Calculations on Ta_i in amorphous Ir45Ta55 (seeded in the largest open-volume sites and relaxed, site-averaged) with RPBE on r2SCAN geometries (remark: the same calculation in r2SCAN missed its lab check; a learned potential made the glass; other atoms move most in some hops; single hops understate the barrier to diffusion) yield a lowest single-hop migration barrier of 1.50 eV.
Calculations on an extra Y atom in amorphous Ni55W45 (relaxed from the largest voids, mean over sites) with r2SCAN meta-GGA (remark: this method missed its lab check; a learned potential made the glass; other atoms move most in some hops; single hops understate the barrier to diffusion) yield a lowest single-hop migration barrier of 2.31 eV.
Calculations on Nb_i in amorphous Ti35Al15N50 (seeded in the largest open-volume sites and relaxed, site-averaged) with PBEsol on r2SCAN geometries (remark: the same calculation in r2SCAN missed its lab check; a learned potential made the glass; single hops understate the barrier to diffusion) yield a lowest single-hop migration barrier of 2.30 eV and a saddle-point solution energy of the lowest-barrier hop vs. bulk Nb of 2.11 eV.
Calculations on Sn_i in amorphous W50Si20N30 (seeded in the largest open-volume sites and relaxed, site-averaged) with PBEsol on r2SCAN geometries (remark: the same calculation in r2SCAN missed its lab check; a learned potential made the glass; other atoms move most in some hops; single hops understate the barrier to diffusion) yield a lowest single-hop migration barrier of 2.12 eV and a saddle-point solution energy of the lowest-barrier hop vs. bulk Sn of 3.48 eV.
Calculations on Li_i in amorphous NbN (seeded in the largest open-volume sites and relaxed, site-averaged) with RPBE on r2SCAN geometries (remark: the same calculation in r2SCAN missed its lab check; a learned potential made the glass; some hops don't start from their lowest state; single hops understate the barrier to diffusion) yield a lowest single-hop migration barrier of 1.27 eV and a saddle-point solution energy of the lowest-barrier hop vs. bulk Li of 0.71 eV.
Calculations on an extra Ge atom in amorphous W39Si23N38 (relaxed from the largest voids, mean over sites) with r2SCAN meta-GGA (remark: this method missed its lab check; a learned potential made the glass; the glass settled further at some sites; single hops understate the barrier to diffusion) yield a lowest single-hop migration barrier of 1.46 eV and a saddle-point solution energy of the lowest-barrier hop vs. bulk Ge of 2.44 eV.
Calculations on K_i in amorphous NbN (seeded in the largest open-volume sites and relaxed, site-averaged) with PBEsol on r2SCAN geometries (remark: the same calculation in r2SCAN missed its lab check; a learned potential made the glass; some hops end in hardly any well; the glass settled further at some sites; single hops understate the barrier to diffusion) yield a lowest single-hop migration barrier of 3.62 eV and a saddle-point solution energy of the lowest-barrier hop vs. bulk K of 5.67 eV.